tetragonal ZnPt2Sc in I-4m2 was studied in SCAN+rVV10, where its density of states within about 0.2 eV of the Fermi level equals 0.313 states/eV per atom and its mean Fermi velocity equals 6.285 10⁵ m/s. F substituting for O (next to 2 Ge and 1 Pd) in a sheet of Pd2GeO6 (1 in 30) was studied in PBEsol, where its net spin moment of the cell equals 1 μB and its largest spin moment on one atom equals 0.473 μB. Within LDA, a (0001) thin film of Co9WTa2 (≈12-Å-thick layer, film plane {111} in the underlying cubic frame, outermost Co exchanged for Ir) is found to have a density of states within about 0.2 eV of the Fermi level of 0.901 states/eV per atom. Within HSE06, the (110) surface of Sc5NiAg4 in P4/mmm (6.9 Å film) is found to have a density of states within about 0.2 eV of the Fermi level of 0.745 states/eV per atom. Within HSE06, the monoclinic GaSn2CuO4 (100) surface in C2/m (5.6 Å thick film) is found to have an electron affinity of 2.26 eV. Within r2SCAN+D3(BJ), tellurium-site bromine (Br_Te) in tetradymite (Bi2Te2S) in R-3m (1 out of 14) is found to have a substitution energy of -0.23 eV. Al substituting for Sn (4-fold site) in SnS in Amm2 (4.17% Al) was studied in r2SCAN, where its density of states within about 0.4 eV of the Fermi level equals 0.115 states/eV per atom. Within LDA, a 2D sheet of monoclinic YLiI4 in P2/m (1L nanosheet) is found to have an electron affinity of 4.35 eV. A neutral nickel-on-aluminum antisite (Ni_Al) (next to 8 Al and 4 Mo) in tetragonal Al5NiMo2 in P4/mmm (32-site supercell, all Δμ = 0 relative to the elemental phases) was studied in r2SCAN, where its formation energy equals 1.18 eV. monoclinic Sr6Si2SO in C2/m was studied in vdW-DF, where its volume equals 31.1 Å³ per atom. the rhombohedral Fe4Mn3 (11-20) surface in R3m (6.1 Å thick film) was studied in PBEsol (remark: not the ground state; doubtful), where its surface energy equals 3.30 J/m². Within HSEsol+SOC, the trigonal Au2CaBaAs2 (11-20) surface in P-3m1 (4.5 Å thick film) is found to have an ionization energy of 3.89 eV. Within PBEsol, the rhombohedral Pb3Mg2S3Se2 (11-20) surface in R-3m (8.0 Å thick film) is found to have a surface energy of 0.41 J/m². Within r2SCAN, the rhombohedral Pd2Se3 (0001) surface in R-3c (8.2 Å thick film) is found to have a work function of 5.38 eV. Within r2SCAN+D3(BJ)-ATM, monoclinic PtPdPTe3 in C2/m is found to have a theoretical band gap of 0.00 eV. monoclinic Al5Cu2Co2Pt in C2/m was studied in r2SCAN, where its volume equals 13.5 Å³ per atom. Within PBEsol, the orthorhombic Al2NiY (100) surface in Cmmm (10.4 Å thick film) is found to have a density of states within about 0.2 eV of the Fermi level of 0.813 states/eV per atom. A (110) thin film of AlMn2Mo (with a thickness of about 8 Å) was studied in PBEsol, where its magnetic moment equals 0.53 μB per atom. A neutral magnesium-on-gallium antisite (Mg_Ga) in trigonal Ga2PdY3Mg3 in P31m (27-site supercell, all Δμ = 0 relative to the elemental phases) was studied in r2SCAN+SOC (remark: doubtful: it includes the strain energy of another functional's geometry), where its formation energy equals 2.00 eV. Within SCAN+rVV10, the orthorhombic Sn2RhCa (001) surface in Cmcm (3.7 Å thick film) (remark: doubtful: it includes the strain energy of another functional's geometry) is found to have a surface energy of 1.24 J/m². Yttrium-site hafnium (Hf_Y) in rhombohedral MoY6O12 in R-3 (1 out of 12) was studied in B1WC (remark: doubtful: differences from other cells or methods may come from unequal k-meshes, smearings or other settings), where its largest spin moment on one atom equals 0.825 μB. tetragonal Fe2Sr2BaO6 in I4/mmm was studied in r2SCAN (remark: not the ground state), where its magnetic moment equals 0.86 μB per atom. Within r2SCAN, trigonal SnPdAuAg in P3m1 is found to have a density of states within about 0.2 eV of the Fermi level of 0.314 states/eV per atom and a mean Fermi velocity of 7.535 10⁵ m/s. Indium-site vanadium in A15 InNb3 (1 out of 8) was studied in HISS, where its density of states within about 0.4 eV of the Fermi level equals 0.857 states/eV per atom. Within optPBE-vdW, tetragonal GaMgPd4Y6 in I4/mmm is found to have a density of states within about 0.4 eV of the Fermi level of 0.705 states/eV per atom and an energy of mixing from Y3Pd2Mg and Y3Pd2Ga in the P4/mmm structure of 1.01 meV/atom. Within r2SCAN, scandium-site lutetium (Lu_Sc) in tetragonal Pd3ScCa2As4 in P-4m2 (1 out of 4) is found to have a density of states within about 0.4 eV of the Fermi level of 0.365 states/eV per atom. the tetragonal NiCaSi3 (100) surface in I4mm (6.1 Å thick film) was studied in BEEF-vdW, where its work function equals 4.26 eV. Selenium-site arsenic (As_Se) (next to 1 Bi and 2 Sb) in monoclinic Bi3Sb3Se2Te7 in Cm (1 out of 6) was studied in PBEsol+D3, where its theoretical widest gap near the Fermi level equals 0.302 eV and its theoretical gap between filled and empty levels equals 0.000 eV. Within HSE06, the rhombohedral RhPdSe3 (10-10) surface in R-3 (3.7 Å thick film) is found to have an ionization energy of 5.32 eV. The (10-10) surface of NaN3 in R-3m (6.3 Å film) was studied in LAK, where its electron affinity equals 2.69 eV. Within HSE12, orthorhombic Nb5B2P in Fmmm is found to have a density of states within about 0.4 eV of the Fermi level of 0.183 states/eV per atom. Within PET-OMat-S (machine-learned potential), orthorhombic ZnPb3STe3 in Amm2 is found to have a formation energy of -0.40 eV per atom.